Crystal & Symmetry & measured & Theory & Result \\
\hline
In2Ga4O9 & P-3c1 & - & Boltzmann equation in r²SCAN+rVV10 & ratio of coherence conductivity κ$_{c}$ to total lattice thermal conductivity κ$_{L}$ at 300 K (BTE with the r2SCAN functional) 8.84 %; r2SCAN+vdW average phonon linewidth-to-frequency ratio at 300 K 2.2 % \\
ZnInGaSe$_{4}$ & No. 82 & - & Boltzmann equation in r²SCAN+rVV10 & ratio of coherence conductivity κ$_{c}$ to total lattice thermal conductivity κ$_{L}$ at 300 K (BTE with the r2SCAN functional) 0.89 %; ratio of κ$_{L}$ in the most conductive direction to that in the least conductive at 300 K (Boltzmann transport, r²SCAN) 1.03; κ$_{lat}$ along the lowest-conductivity axis (T = 300 K, BTE, r²SCAN) 6.15 W/(m K); average phonon broadening relative to mode frequency at 300 K from the BTE with the r2SCAN functional 0.80 %; average κ$_{lat}$ (r2SCAN+vdW, 300 K) 6.27 W/(m K) \\
AgSnF6 & P-1 & - & Boltzmann equation in r²SCAN & ratio of coherence conductivity κ$_{c}$ to total lattice thermal conductivity κ$_{L}$ at 300 K (BTE with the r2SCAN functional) 12.00 %; average phonon broadening relative to mode frequency at 300 K from the BTE with the r2SCAN functional 5.00 % \\
PrRhBr & No. 164 & - & Boltzmann equation in r²SCAN+rVV10 & ratio of coherence conductivity κ$_{c}$ to total lattice thermal conductivity κ$_{L}$ at 300 K (BTE with the r2SCAN functional) 1.72 %; average phonon broadening relative to mode frequency at 300 K from the BTE with the r2SCAN functional 1.38 % \\
Hg2GeSe4 & I-4 & - & Boltzmann equation in r²SCAN+rVV10 & ratio of coherence conductivity κ$_{c}$ to total lattice thermal conductivity κ$_{L}$ at 300 K (BTE with the r2SCAN functional) 6.58 %; ratio of κ$_{L}$ in the most conductive direction to that in the least conductive at 300 K (Boltzmann transport, r²SCAN) 1.34; κ$_{lat}$ along the lowest-conductivity axis (T = 300 K, BTE, r²SCAN) 0.89 W/(m K); average phonon broadening relative to mode frequency at 300 K from the BTE with the r2SCAN functional 3.71 %; directionally averaged lattice thermal conductivity κ$_{L}$ at 300 K from the r2SCAN phonon BTE 1.09 W/(m K) \\
Mg$_{4}$VO$_{5}$ & No. 87 & - & Boltzmann equation in r²SCAN & ratio of coherence conductivity κ$_{c}$ to total lattice thermal conductivity κ$_{L}$ at 300 K (BTE with the r2SCAN functional) 1.54 %; mean fractional phonon linewidth ⟨Γ/ω⟩ at T = 300 K from r²SCAN 0.7 % \\
ordered Hf$_{0.5}$Zr$_{0.5}$Se$_{0.5}$S$_{2.5}$ & No. 6 & - & Boltzmann equation in r²SCAN+D4 & ratio of coherence conductivity κ$_{c}$ to total lattice thermal conductivity κ$_{L}$ at 300 K (BTE with the r2SCAN functional) 1.22 %; directionally averaged lattice thermal conductivity κ$_{L}$ at 300 K from the r2SCAN phonon BTE 9.04 W/(m K); r2SCAN+vdW average phonon linewidth-to-frequency ratio at 300 K 1.4 %; κ$_{lat}$ along the lowest-conductivity axis (T = 300 K, BTE, r²SCAN) 1.22 W/(m K); r2SCAN+rVV10 anisotropy ratio (max/min) of the lattice thermal conductivity at 300 K 14.0 \\
In$_{5}$P$_{3}$S$_{3}$ & No. 25 & - & Boltzmann equation in r²SCAN+rVV10 & ratio of coherence conductivity κ$_{c}$ to total lattice thermal conductivity κ$_{L}$ at 300 K (BTE with the r2SCAN functional) 1.52 %; ratio of κ$_{L}$ in the most conductive direction to that in the least conductive at 300 K (Boltzmann transport, r²SCAN) 2.39; κ$_{lat}$ along the lowest-conductivity axis (T = 300 K, BTE, r²SCAN) 3.52 W/(m K); average phonon broadening relative to mode frequency at 300 K from the BTE with the r2SCAN functional 1.21 %; directionally averaged lattice thermal conductivity κ$_{L}$ at 300 K from the r2SCAN phonon BTE 5.61 W/(m K); mean phonon thermal conductivity κ$_{ph}$ at 300 K and 20 nm grain size calculated using r2SCAN with van der Waals corrections 1.878 W/(m K) \\
wurtzite CdSe & P63mc & thermal conductivity = 9 W/(m K) (300 K, approximate) & Boltzmann equation in r²SCAN+rVV10 & ratio of coherence conductivity κ$_{c}$ to total lattice thermal conductivity κ$_{L}$ at 300 K (BTE with the r2SCAN functional) 1.17 %; ratio of κ$_{L}$ in the most conductive direction to that in the least conductive at 300 K (Boltzmann transport, r²SCAN) 1.12; κ$_{lat}$ along the lowest-conductivity axis (T = 300 K, BTE, r²SCAN) 5.11 W/(m K); average phonon broadening relative to mode frequency at 300 K from the BTE with the r2SCAN functional 2.71 %; average κ$_{lat}$ (r2SCAN+vdW, 300 K) 5.32 W/(m K) \\
Hf$_{2}$GaN & No. 194 & - & Boltzmann equation in r²SCAN+rVV10 & ratio of coherence conductivity κ$_{c}$ to total lattice thermal conductivity κ$_{L}$ at 300 K (BTE with the r2SCAN functional) 0.70 %; average phonon broadening relative to mode frequency at 300 K from the BTE with the r2SCAN functional 1.02 % \\
In$_{4}$SnSe$_{4}$ & No. 205 & - & Boltzmann equation in r²SCAN & ratio of coherence conductivity κ$_{c}$ to total lattice thermal conductivity κ$_{L}$ at 300 K (BTE with the r2SCAN functional) 4.93 %; ratio of κ$_{L}$ in the most conductive direction to that in the least conductive at 300 K (Boltzmann transport, r²SCAN) 1.00; κ$_{lat}$ along the lowest-conductivity axis (T = 300 K, BTE, r²SCAN) 2.83 W/(m K); average phonon broadening relative to mode frequency at 300 K from the BTE with the r2SCAN functional 0.86 %; directionally averaged lattice contribution to the thermal conductivity at 300 K (DFT, r2SCAN) 2.83 W/(m K) \\
HfZrS6 & Pm & - & Boltzmann equation in r²SCAN+D4 & ratio of coherence conductivity κ$_{c}$ to total lattice thermal conductivity κ$_{L}$ at 300 K (BTE with the r2SCAN functional) 1.03 %; directionally averaged lattice thermal conductivity κ$_{L}$ at 300 K from the r2SCAN phonon BTE 11.14 W/(m K); r2SCAN+vdW average phonon linewidth-to-frequency ratio at 300 K 1.3 %; κ$_{lat}$ along the lowest-conductivity axis (T = 300 K, BTE, r²SCAN) 1.34 W/(m K); r2SCAN+rVV10 anisotropy ratio (max/min) of the lattice thermal conductivity at 300 K 16.3 \\